Simulation summary

When KScHf2O6 [I-42m, no. 121] is calculated with r2SCAN, the mass per unit volume is 7.062 g cm⁻³, the mean nearest-neighbour (NN) spacing is 2.150 Å, the unit cell dimension a is 5.542 Å, the c is 8.223 Å and the average distance from the Sc site to its 4 nearest neighbors is 2.145 Å.